Within RPBE, Au self-diffusion in bulk fcc Au (remark: the same calculation in r2SCAN missed its lab check) is found to have a migration barrier of the Au vacancy of 0.46 eV and a migration barrier of the Au self-interstitial of 0.02 eV.